Calculated properties

| crystal | system | functional | remark | peak energy shift ΔE_peak vs. the clean surface (proposed path, gas-referenced energies) [eV] |
|---|---|---|---|---|
| the reaction CO* → C* + O* on Mo(321) precovered with 9.0 CO per nm² | 1.11 nm² cell | rev-vdW-DF2 | this method missed its lab check on clean surfaces' barriers; the layer has a lower arrangement that the search missed; the surface itself rearranges; counts from the reactant's rearranged layer; the search may have missed a lower arrangement of the layer; no saddle was found on the path | 0.41 |